First-principles data

a mean-field microkinetic model on r2SCAN+rVV10//rev-vdW-DF2 (worse than guessing on published processes) run on thermal ALD of NiSi2 on Si-terminated NiSi2(111) using Ni(iPr-dad)2 followed by Si3H8, doses: 10 Pa for 2 s then 100 Pa for 10 s, with 5 s purges, iPr-dad: 1,4-diisopropyl-1,4-diazabutadiene (remark: this model missed its lab check; growth from the precursor alone may be false; the model has no sink for the precursor's carbon, so any that stays limits growth; no growth of NiSi2, with solid SiC favoured; that may be false, as this functional puts deposition too far uphill) finished: net growth per cycle of nickel at a deposition temperature of 100 °C = 0.00 atoms/nm², net growth per cycle of silicon at a deposition temperature of 100 °C = 0.00 atoms/nm², net growth per cycle of nickel at a deposition temperature of 300 °C = 0.00 atoms/nm², net growth per cycle of silicon at a deposition temperature of 300 °C = 0.00 atoms/nm²
a mean-field microkinetic model on optB88-vdW//rev-vdW-DF2 (worse than guessing on published processes) run on thermal ALD of Ni2Si on Ni-terminated δ-Ni2Si(100) (axes b < a < c) from Ni(EtCp)2, then SiCl4, then H2, doses: 10 Pa for 2 s then 100 Pa for 10 s then 100 Pa for 10 s, with 5 s purges (remark: this model missed its lab check; growth from the precursor alone may be false; the model has no sink for the precursor's carbon, so any that stays limits growth; unlimited, CVD-like growth from an endless supply of gas, off the film's composition, with solid C favoured) finished: net growth per cycle of nickel at a deposition temperature of 200 °C = 0.37 atoms/nm², net growth per cycle of silicon at a deposition temperature of 200 °C = 0.35 atoms/nm², net growth per cycle of nickel at a deposition temperature of 300 °C = 0.44 atoms/nm², net growth per cycle of silicon at a deposition temperature of 300 °C = 0.43 atoms/nm², net growth per cycle of nickel at a deposition temperature of 400 °C = 69 atoms/nm², net growth per cycle of silicon at a deposition temperature of 400 °C = 1.8 atoms/nm²
a mean-field microkinetic model on RPBE//rev-vdW-DF2 (worse than guessing on published processes) run on thermal ALD of NiSi on Ni/Si-terminated NiSi(111) from Ni(CH2CHCH2)Cp, then SiH3N(CH3)2, doses: 10 Pa for 2 s then 100 Pa for 10 s, with 5 s purges (remark: this model missed its lab check; the model has no sink for the precursor's carbon, so any that stays limits growth; no growth of NiSi, with solid C favoured; that may be false, as this functional puts deposition too far uphill; not yet steady) finished: net growth per cycle of nickel at a deposition temperature of 200 °C = 0.00 atoms/nm², net growth per cycle of silicon at a deposition temperature of 200 °C = 0.018 atoms/nm², net growth per cycle of nickel at a deposition temperature of 300 °C = 0.070 atoms/nm², net growth per cycle of silicon at a deposition temperature of 300 °C = 0.14 atoms/nm²